Computed values

compound	space group	system	functional	remark	result
beta-Si3N4	P63/m	P on Si's site next to a vacancy of N, charge +1, spin 1/2, on the N site with 3 Si at a mean 1.74 Å, about C1 symmetry, nucleus: Si with 3 N at 1.73 to 1.75 Å, 2.96 Å from the atom with the most spin	HSE06 hybrid DFT	this charge is never the stable one; the isotropic part lacks core polarization	²⁹Si isotropic hf coupling (Axx + Ayy + Azz)/3 -240 MHz; anisotropic HF interaction constant b for ²⁹Si (defined by A∥ = a + 2b) -19.6 MHz
dissociative attachment of a free electron to InBrI (gas phase, products InI⁻ and Br)	-	-	r²SCAN-D4//ωB97X-D3(BJ)	not checked against measurements	thermochemical onset at 0 K 0.99 eV
a-InGaZnO4 with an OH site density of 6.9 sites/nm²	-	reaction MoO2Cl2 → MoO2Cl* + Cl*, 1.16 nm² supercell, gas pressure 10 Pa	transition-state theory on HSE06-D3(BJ)//r²SCAN+rVV10	r2SCAN+rVV10 missed its lab check on sticking probabilities; no saddle was found; one patch of a glass that a learned potential made; the adsorbed molecule has a nearly broken bond; the slab has a lower form	lg(rf / s⁻¹) per site, reverse reaction excluded, T = 250 °C 4.2
the gas-phase reaction ZnH(NiPr2) → ZnH(NHiPr) + propene	-	-	transition-state theory on PBE0-D3(BJ)	not checked against measurements	log10(k∞/s⁻¹) at 200 °C -15.1; log10(k∞/s⁻¹) at 300 °C -10.1; log10(k∞/s⁻¹) at 400 °C -6.6
antiparallel bilayer SnSe2 sliding from AbC AcB to AbC BaC stacking	-	at 2 GPa vertical pressure, sites listed from the bottom up, capitals for anions	DFT-LDA	not checked against measurements	Frenkel-Kontorova shear soliton energy 1.194 eV/nm; tensile domain wall energy (Frenkel-Kontorova model) 1.952 eV/nm; FK-model width of a tensile domain boundary 3.32 nm
vitreous Al2SiO5	-	reaction Si-O + NH3 → Si-NH2 + H-O of one molecule with one Si-O bond, for cleavage of an individual 1.61 Å Si–O bond chosen for a low-lying transition state, target Si bearing 4 O, departing O shared by 1 Si and 1 Al, bridging angle 122°	r²SCAN+rVV10	this method missed its lab check on reaction energies; a learned potential made the glass; other bonds change too; the search is unsure in glasses with a metal; the attacked bond doesn't fully break	ΔG_rxn (25 °C, each gas at 1 bar) 0.93 eV; ΔG_rxn (400 °C, each gas at 1 bar) 1.59 eV; ΔG_rxn (900 °C, each gas at 1 bar) 2.43 eV
gaseous RuO(OH)2	-	name: dihydroxooxoruthenium	ωB97X-D3(BJ)	a ground state's spin is unsure	Hirshfeld charge q(Ru) 0.72 e; Hirshfeld partial charge on the terminal oxygen bound to the central ruthenium -0.32 e; charge on each hydroxyl ligand (Hirshfeld) -0.20 e; Hirshfeld atomic spin population of ruthenium 1.51; integrated spin density on the monoatomic O ligand of the central Ru (Hirshfeld partitioning) 0.39; Hirshfeld spin per OH ligand 0.05
HfO2 (polar orthorhombic, No. 29) doped with La and Ta on 3.12% and 3.12% of the cation sites respectively	-	unstressed, a single quasi-random Hf30LaTaO64 supercell, uniform P reversal in which polar and spacer layers trade places	HSE06 on r²SCAN+rVV10 geometries	another path to the same state is lower	theoretical E_gap (at the transition state) 5.74 eV
amorphous Si28B6P4O75 (BPSG, 3 B : 2 P : 14 Si)	-	reaction P-O + H2 → P-H + H-O of one molecule with one P-O bond, for cleavage of an individual 1.56 Å P–O bond chosen for a low-lying transition state, target P bearing 4 O, departing O shared by 1 P and 1 Si, bridging angle 152°	r²SCAN+rVV10	this method missed its lab check on reaction energies; the glass is a bond-switching model; other bonds change too	energy of the product minus that of the free molecule plus the empty glass 0.50 eV
a 5-layer stack of MoS2 in AbA CaC AbA CaC AbA stacking	-	sites lettered from the bottom, anions in capitals	HSE06 on r²SCAN+rVV10 geometries	not checked against measurements	valence-band maximum (VBM) at Γ vs. vacuum above the slab -5.775 eV; proportion of the valence-band-edge state localised in layer 1 from the bottom 5 %; proportion of the valence-band-edge state localised in layer 2 from the bottom 25 %; proportion of the valence-band-edge state localised in layer 3 from the bottom 40 %; proportion of the valence-band-edge state localised in layer 4 from the bottom 25 %; proportion of the valence-band-edge state localised in layer 5 from the bottom 5 %
Sn-doped anatase TiO2 (1 Sn replacing Ti per 8 f.u.)	-	(001) film at +2% biaxial strain, space group P2, the ideal anatase cell's axes a ≤ b	DFT (PBEsol)	not checked against measurements; functionals disagree on whether it's polar; the cell is polar, so this may be a frozen ferroelectric's response; includes local shifts around the defects	point-charge polarization with formal ionic charges 1.4 μC cm⁻²
rutile magnesium fluoride	#136	P at the Mg position (P_Mg)	r2SCAN meta-GGA	-	Bader charge on P for defect charge state q = +3 4.05 e; Bader charge on P for defect charge state q = +1 2.27 e; Bader charge on P for defect charge state q = 0 1.40 e; Bader charge on P for defect charge state q = -1 0.71 e; Bader charge on P for defect charge state q = -2 0.06 e; Bader charge on P for defect charge state q = -3 -0.70 e
iridium	#225	step running along the [011] direction on the (100) facet, no reconstruction, monolayer-high, from the (5 -1 1) vicinal surface with 6.8 Å wide terraces	DFT (PBEsol)	-	reduction in step energy per period due to relaxation 100 meV; number of extra broken bonds per step period relative to the terraces (3.25 Å cutoff) 1; repeat distance along the step 2.71 angstrom; height of the surface step 1.92 angstrom
tantalum nitride	#187	freestanding 1.17-nm-thick (11-20)-oriented thin film, 8-layer slab	PBEsol on rescaled r²SCAN geometries	not checked against measurements	energy per atom relative to the bulk crystal at 0 K 0.394 eV atom⁻¹; excess energy normalized by the nominal surface area at 0 K 3.47 J m-2
gas-phase dissociation YCp3 → YCp2 + Cp	-	-	B2GP-PLYP-D3(BJ)//ωB97X-D3(BJ)	not checked against measurements	bond cleavage energy at 0 K 4.24 eV
tetragonal (P42/nmc) Hf0.5Zr0.5O2 with Ca on 6.25% of the cation sites and W on 6.25% of the cation sites	-	stress-free, one quasi-random Hf14Zr14Ca2W2O64 cell	HSE06 hybrid DFT	the same calculation in r2SCAN+rVV10 missed its lab check; the tetragonal cell is distorted, and is tetragonal only on average	mean static relative permittivity at constant strain 44.1; lowest principal static dielectric constant at constant strain 21.2; intermediate principal value of the clamped static dielectric tensor 50.0; greatest principal value of the static relative permittivity tensor at zero strain change 61.0
the aqueous reaction HF + H6O5Si3 (SMILES O[Si]1(O)O[SiH2]O[SiH2]O1) → SiF(OH)2(OSiH2OSiH2OH)	-	undissociated molecules at 1 mol/L in pure water, no explicit solvent	r²SCAN-D4/SMD//B3LYP-D4	checked against only a few measurements; the continuum hydrates HF too weakly	Gibbs free energy of reaction at 25 °C -27.4 kJ/mol
low quartz (silica)	-	N–H complex (N_O–H_i), lowest-energy structure taken separately for each charge	HSE06 hybrid DFT	the supercell may bias an open shell's anisotropy; not checked against measurements	shift of the defect formation energy on -1.5% hydrostatic volume change, q = +1, Fermi level pinned at the valence band maximum 8 meV; shift of the defect formation energy on +1.5% hydrostatic volume change, q = +1, Fermi level pinned at the valence band maximum -4 meV; change in defect formation energy at -2% biaxial strain in the (001) plane for charge state +1, with the Fermi level at the VBM -3 meV; change in defect formation energy at +2% biaxial strain in the (001) plane for charge state +1, with the Fermi level at the VBM 20 meV; formation energy at -1% strain under [100] uniaxial stress relative to the unstrained crystal, charge state +1, energetically most favourable orientation, Fermi level at the valence band maximum -12 meV; formation energy at +1% strain under [100] uniaxial stress relative to the unstrained crystal, charge state +1, energetically most favourable orientation, Fermi level at the valence band maximum 4 meV
Si(110) surface with its remaining dangling bonds terminated by H	-	reaction PCl3(g) → PCl2* + Cl* (dissociative adsorption) at two bonded surface atoms (bare Si and bare Si), surface supercell of 1.25 nm²	r²SCAN+rVV10	-	P-Si bond length of the newly formed bond in the product 2.36 angstrom; Cl-Si bond length of the newly formed bond in the product 2.09 angstrom
the gas-phase dissociation TiOBr2 → TiBr2 + O	-	-	ωB97M-V//ωB97X-D3(BJ)	not checked against measurements; unsure, as CCSD(T) disagrees	bond cleavage energy at 0 K 6.22 eV
amorphous In-Zn oxide (In:Zn = 2:1)	-	O atom (bonded to 4 In; 3.28 Å from the defect) at an O vacancy holding one H (charge +1; as H on metal; the missing O was bonded to 4 In; nearest metals In at 2.1 Å, In at 2.2 Å, In at 2.6 Å, In at 3.0 Å and In at 3.5 Å)	HSE06 on r²SCAN geometries	such values missed their lab check; a learned potential made the glass	C_Q(¹⁷O) 1.67 MHz
Al-doped antipolar orthorhombic Pbca Hf0.5Zr0.5O2 with 6.25% Al on the cation sites and 1.56% charge-compensating O vacancies on the O sites	-	in-plane lattice fixed to the polar phase's (001) plane at +2% biaxial strain, most stable orientation of this phase, one Hf15Zr15Al2O63 special quasirandom structure	r²SCAN+rVV10	-	mean atomic charge of Al from Bader analysis 2.59 e; mean atomic charge of Hf from Bader analysis 2.73 e; mean atomic charge of Zr from Bader analysis 2.68 e; mean atomic charge of O from Bader analysis -1.37 e
the aqueous cleavage of the Sn-O bond of Sn(OH)3-OSn(OH)3 (a cluster model of SnO2) by HBr	-	3 further explicit waters, etchant at 1 mol/L, its parts already together, a path on which the metal first binds the new group	r²SCAN-D4/SMD//B3LYP-D4	this method missed its lab check; includes the metal's uptake of water; the metal may hold too few waters; forms with a further bridge, which can be much lower, were left out	G_rel of the reactant complex (RC) at 25 °C, with the infinitely separated reactants set to zero -94.0 kJ/mol; Gibbs free energy difference ΔG at 25 °C of transition state 1 (Sn-Br formation accompanied by H transfer) with respect to the sum of the isolated reactants -73.3 kJ/mol; ΔG(INT) relative to isolated reactants (bond unbroken, new metal-bound group other than H₂O, T = 25 °C) -137.7 kJ/mol; ΔG of TS2 vs. separated reactants (Sn–O cleavage, 25 °C) -89.9 kJ/mol; G_rel of the product complex (25 °C, reference: infinitely separated reactants) -92.9 kJ/mol
SiCl4 on an otherwise clean Pt(111) surface	-	coverage 0.94 per nm², reacted: split into SiCl3 (on Pt) and Cl (on Pt), 1 Si-Cl bond opened	vdW-DF2	the same calculation in r2SCAN+rVV10 missed its lab check; other products may be lower	ΔE_ads, reactive, from the gas phase (exothermic < 0) -1.02 eV